At the HSE06 + one-dimensional multiphonon theory level, a substitutional C impurity at the S site in molybdenite (MoS2) (P6_3/mmc) (total spin moment of 0 μB in the 0 charge state and 1 μB in the -1 charge state) (remark: other routes probably dominate; such values missed their lab check badly, and real capture can be far faster) shows a direct multiphonon electron capture cross-section at room temperature, charge state 0 of 3.9e-18 cm², a direct multiphonon electron capture cross-section at 150 K, charge state 0 of 7.3e-19 cm², a direct multiphonon electron capture cross-section at 450 K, charge state 0 of 7.8e-18 cm², a Cn (300 K, direct multiphonon capture, defect charge q = 0 before capture) of 3.4e-11 cm³/s, an activation energy of the electron capture cross-section near 300 K, charge state 0 of 0.05 eV and a direct multiphonon hole capture cross-section at room temperature, charge state -1 of 2.2e-18 cm².

At the RPBE on r2SCAN geometries level, one impact of a neutral 25 eV He atom on clean monoclinic HfO2(-111) surface (normal incidence, impact line 0.80 Å from an O atom 1.2 Å below the top and 1.59 Å from a Hf atom 1.2 Å below the top, slab at 0 K) (remark: not checked against measurements; one trajectory, not a mean) shows a post-impact energy change, relaxed slab holding the He plus departed species at rest, referenced to the pristine slab plus free projectile of 1.31 eV.

At the BEEF-vdW on rescaled rev-vdW-DF2 geometries level, outward diffusion of O at the Co/Si-terminated CoSi2(110) surface (1.2 O atoms/nm², from its most stable site 2.15 to 4.3 Å deep to that up to 2.15 Å deep) (remark: not checked against measurements; not the effective barrier, as the route passes a lower minimum that would trap the atom) shows an ETS − EIS without zero-point energy of 0.76 eV.

According to r²SCAN, wurtzite Al0.67Sc0.33N co-doped with 2.08% C and 2.08% O on the anion sublattice (zero stress, single Al32Sc16CN46O SQS, homogeneous polarization switching via the nonpolar h-BN-like phase) (remark: not checked against measurements) has a barrier height for polarization switching of 92.2 meV per formula unit, an energy of the polarization-reversed state with respect to the starting state, for a fixed dopant arrangement of 9.8 meV per formula unit and a Ps = ΔP/2 along the c axis of 108.0 μC/cm².

At the rev-vdW-DF2 level, the reaction RuCl4* + Si* → RuCl3* + SiCl* on Ru/Si-terminated CsCl-type RuSi(110) precovered with 14.4 Si per nm² (simulation cell of 0.97 nm² in the surface plane) (remark: this method missed its lab check on clean surfaces' barriers; the surface itself rearranges; only an estimate, as no saddle converged; it binds differently on the clean surface) shows a difference in gas-referenced transition-state energy between the covered and clean surfaces (covered − clean) of 2.85 eV.

According to transition-state theory with Eckart tunneling on ωB97M-V//ωB97X-D3(BJ), the gas-phase reaction Si(OCH3)3(CH2CH2CH3) + cyclo[NHSiH2NHSiH2] → Si(OCH3)2(CH2CH2CH3)(NHSiH2NHSiH2OCH3) (second reactant: a molecular model of a silazane ring of two Si; surface modeled: silicon nitride) (remark: not checked against measurements; a structure keeps a stray imaginary mode; a lower saddle may exist) has a log10(k∞/cm³ molecule⁻¹ s⁻¹) at 100 °C of -20.5, a log10(k∞/cm³ molecule⁻¹ s⁻¹) at 200 °C of -19.8, a log10(k∞/cm³ molecule⁻¹ s⁻¹) at 300 °C of -19.3 and a log10(k∞/cm³ molecule⁻¹ s⁻¹) at 400 °C of -19.0.

At the RPBE//r2SCAN+rVV10 level, the reaction O-AlMe(OH)* + H2O → O-Al(OH)2* + CH4 (co-reactant's ligand exchange; following O-H* + AlMe3 → O-AlMe2* + CH4 and then O-AlMe2* + H2O → O-AlMe(OH)* + CH4; the grafted Al is bonded to one O and one OH of the surface) on α-cristobalite SiO2(101) surface with 4.9 single silanol groups/nm² (periodic cell with a 1.63 nm² cross section) (remark: not checked against measurements) shows a reaction energy with reactants and products at infinite separation of -1.24 eV, an energy of the separated products relative to the separated reactants for the best site identified of -1.40 eV, an E(adsorbed products before desorption) − E(separated reactants) of -1.15 eV and an energy of desorption of the volatile reaction product of -0.09 eV.

At the PBEsol + non-self-consistent spin-orbit coupling on rescaled r2SCAN geometries level, a free-standing (001) slab, 0.57 nm thick, of TaP (I4_1md) (thickness: 4 atomic layers, termination: asymmetric (Ta on top), top-side adsorbate: ordered H at 9 atoms/nm², temperature: 300 K, transport axis: in-plane <100> with the lower conductance) (remark: not checked against measurements; the relaxation wasn't fully converged; functionals differ widely on its moments) shows a ballistic conductance per unit width at E − EF = -0.2 eV of 3.55 G₀/nm, a ballistic conductance per unit width at E − EF = -0.1 eV of 2.88 G₀/nm, a ballistic conductance per unit width at E − EF = +0.1 eV of 3.43 G₀/nm and a ballistic conductance per unit width at E − EF = +0.2 eV of 2.20 G₀/nm.

At the r2SCAN+rVV10 level, the ligand transfer F* + Si(CH3)4 → CH3* + SiF(CH3)3, which hands CH3 to the added Ga atom (originally bonded to 6 F) on GaF3(01-12) surface with one added formula unit of GaF3 (lateral cell area of 2.01 nm²) (remark: the saddle covers only part of the step; the saddle may be that of another motion) shows a zero-point energy contribution to the activation energy from the adsorbed state of -0.05 eV and a zero-point correction to the apparent activation barrier, measured from the separated reactants of -0.02 eV.

According to dielectric-dependent r2SCAN hybrid on r2SCAN geometries, Na interstitial at the Si-core 90° basal Shockley partial dislocation in SiC (P6_3mc) (4H polytype, Burgers vector 1/3⟨1-100⟩, line along ⟨11-20⟩, glide plane (0001), core structure: glide set, with the single-period reconstruction, one defect per 12.3 Å of line) (remark: the same calculation in r2SCAN missed its lab check in Si; the clean core has a lower form, which was corrected for) has an Eb to the dislocation (q = +1, Eb > 0 attractive) of 1.93 eV.

At the optB86b-vdW on r2SCAN geometries level, substitutional Hf in Au (Fm-3m) (remark: not checked against measurements) shows an E_sol(Hf) vs. bulk Hf of -1.84 eV.

At the HSE level, Si on Ge's site next to Y on Ge's site in α-quartz GeO2 (P3121) (charge 0, spin 1/2, about C1 symmetry, nucleus: O with 1 Ge at 1.70 Å and 1 Y at 2.08 Å, 2.87 Å from the atom with the most spin) (remark: a lower, rearranged state exists) shows a Np↑ − Np↓ in the atom's PAW sphere of 0.040 electrons.

At the G0W0 from r2SCAN + r2SCAN+rVV10 relaxation energies level, a substitutional Sb impurity at the Te site in Mg3CdTe4 (P-43m) (atomically ordered alloy) (remark: spin-orbit coupling matters here, and is left out; a charge may not be stable; the host's gap may be too narrow; not converged with the cell's size; not checked against measurements) shows a (3+/2+) triple donor level above the valence band of 0.39 eV, a (2+/+) double donor level above the valence band of 0.30 eV and a (+/0) donor level above the valence band of 0.80 eV.

At the HSE level, C on B's site next to Mg on B's site in BN (F-43m) (charge -1, spin 1/2, about C1 symmetry) (remark: this charge is never the stable one) shows a N↑ − N↓ summed over all B atoms of 0.17 electrons, a N↑ − N↓ summed over all C atoms of 0.56 electrons, a N↑ − N↓ summed over all Mg atoms of 0.01 electrons and a N↑ − N↓ summed over all N atoms of 0.26 electrons.

According to GGA-PBEsol, the band of the bend of NH bonded to three Al (the higher in wavenumber of 2 such; one mode per cell) at the reacting site before the step O-H* + HfCl4 → O-HfCl3* + HCl on AlN(10-10) with all Al on-top sites singly occupied by OH and all N on-top sites by H (lateral cell size 0.9 nm²) (remark: not checked against measurements; rough, from few k-points) has an in-plane infrared intensity Ix + Iy per cell of 150 km/mol.

At the r2SCAN+rVV10 level, the etch step *Zr + *NH2 + HBr(g) → *Zr-Br + NH3(g) (HBr turning NH2 into NH3; once the site has reacted with 2 HBr) on clean ZrN(100) slab (lateral cell area of 1.36 nm²) (remark: other bonds change too) shows a new Zr–Br bond length in the product of 3.02 Å.

At the rev-vdW-DF2 on r2SCAN+rVV10 geometries level, one N2 molecule in a-ZrSiO4 (most stable site in a single supercell, center 2.71 Å from the nearest unperturbed host atom, shortest guest–host distance d(N–Zr) = 2.51 Å) (remark: not checked against measurements; a learned potential made the glass; bonds of the glass change) shows an incorporation energy E_inc (free-gas reference, negative means bound) of -0.18 eV.

At the r2SCAN+rVV10 level, a surface O atom (bonded to 2 H and Ga; donating an H bond to O; 0.1 Å below the adsorbate-free surface's top heavy atom) beside reacted acetylacetone (enol) (split into C5H7O2 (on Ga) and H (on O)) on OH-terminated β-Ga2O3(010) with 5.8 terminal and 5.8 bridging hydroxyls per nm² (surface coverage 0.73 nm⁻²) (remark: other products may be lower) shows a smallest bond length d(O–H) of 0.97 Å, a d_max(O–H) of 1.04 Å, an interatomic distance between bonded O and Ga atoms of 1.99 Å and a d(H···O) of the donated H-bond of 1.47 Å.

At the r2SCAN with HSE06 band edges level, Pt on Al's site in Al7BN8 (Cm) (an ordered alloy, on the 4b site with 4 N neighbours at a mean 1.90 Å) (remark: such peaks were too low in GaN) shows an emission maximum assuming radiative hole capture by a center of charge -1 of 1.73 eV.

According to RPBE on r2SCAN geometries, dissolved Fe in IrO2 (P42/mnm) (rich limits set by the pure elements or spontaneous vacancies, ignoring other compounds) (remark: the same calculation in r2SCAN missed its lab check; this route is in doubt) has an activation energy for Ir-vacancy-mediated diffusion at equilibrium under Ir-rich conditions, referenced to the most stable site of 6.01 eV and an O-rich equilibrium activation enthalpy of diffusion via V_Ir, with its most stable site as the zero of energy of 4.18 eV.

At the ωB97M-V/C-PCM//B3LYP-D4 level, H2O2-mediated Zr–O bond scission in the ZrO2 model cluster Zr(OH)F2-OZr(OH)3 in water without cleavage of the etchant's O–O bond (1 M etchant, 3 more waters treated explicitly, bond from the metal to the incoming group forms first) (remark: this method missed its lab check; includes the metal's uptake of water; the metal may hold too few waters; forms with a further bridge, which can be much lower, were left out) shows a ΔG_TS4 relative to the sum of the isolated reactants (Zr-O scission, T = 25 °C) of -99.3 kJ mol⁻¹ and a G(product complex) − G(separated reactants) at 25 °C of -129.4 kJ mol⁻¹.

At the HSE level, N on C's site with added H near the interface of nitrided SiO2 on the polar faces of 4H-SiC (1.4 Å from interface 1 into the 4H-SiC, Si-face (0001) 4H-SiC in contact with nitrided SiO2) (remark: one site in one model) shows a total spin magnetization in charge state 0 of 0.00 μ_B.

At the r²SCAN level, an O atom (bonded to 2 In and 2 Ga at 1.86 to 2.29 Å) in amorphous In-Ga-Zn oxide (In:Ga:Zn = 2:3:1) (defect-free, quenched sample 7) (remark: such values missed their lab check; a learned potential made the glass) shows a ¹⁷O C_Q of 3.45 MHz and an electric field gradient asymmetry parameter of 0.40.

At the LAK on r2SCAN geometries level, an O atom (neighbours Zn at 1.96 Å (which has 4 O), In at 2.09 Å (4 O), In at 2.15 Å (5 O), Zn at 2.26 Å (4 O); 3.34 Å from the defect) at an O vacancy holding two H (charge 0; as two H on metals; the missing O was bonded to 1 In, 1 Ga and 1 Zn; nearest metals Ga at 1.7 Å, Zn at 2.0 Å, In at 2.6 Å, Zn at 3.0 Å and In at 3.6 Å) in a-InGaZnO4 (low density, 5.24 g/cc) (remark: such values missed their lab check; a learned potential made the glass; includes a lasting rearrangement of the glass) shows a ¹⁷O C_Q of 3.99 MHz and an electric field gradient asymmetry parameter of 0.09.